With r2SCAN, we obtain for a neutral N vacancy in CaGd<sub>3</sub>Y<sub>4</sub>N<sub>8</sub> (#139) a total magnetic moment change ΔM upon vacancy formation of 2.88 Bohr magnetons.
Calculations on a neutral Zn vacancy in ZnGa3ON3 (P1) with r2SCAN yield a total magnetic moment change ΔM upon vacancy formation of 0.00 Bohr magnetons.
With r2SCAN, we obtain for a neutral O vacancy in delafossite PdCrO<sub>2</sub> a total magnetic moment change ΔM upon vacancy formation of 0.02 Bohr magnetons.
Calculations on a neutral N vacancy in Hf<sub>8</sub>Zr<sub>13</sub>Nb<sub>6</sub>N<sub>27</sub> (#225) with r2SCAN yield a total magnetic moment change ΔM upon vacancy formation of 0.00 Bohr magnetons.